Simulation summary

Within r²SCAN, HfZrAuZn [P4/nmm] is found to have a magnetic moment per atom of 0.00 Bohr magnetons per atom.
LiSbO₂ [Pc] was studied in GGA-PBE, where its magnetic moment per atom equals 0.00 Bohr magnetons per atom.
Within r²SCAN, KBaSi4 [C2221] is found to have a magnetic moment per atom of 0.00 Bohr magnetons per atom.
Li₂RuO₃ [C2/m] was studied in r²SCAN (remark: the magnetic order is undecided), where its magnetic moment per atom equals 0.00 Bohr magnetons per atom.
Within r²SCAN, CrMn₂As₂ [C2/m] is found to have a magnetic moment per atom of 0.00 Bohr magnetons per atom.
Within r2SCAN+U, KSrMo2O6 [F-43m] is found to have a magnetic moment per atom of 0.00 Bohr magnetons per atom.
Pr₄CoIr₃O₁₄ [R3̄m] was studied in r2SCAN+U (remark: 4f moments left out), where its magnetic moment per atom equals 0.09 Bohr magnetons per atom.
Within r²SCAN, Cs2Cu3ZrF12 [R-3m] is found to have a magnetic moment per atom of 0.06 Bohr magnetons per atom.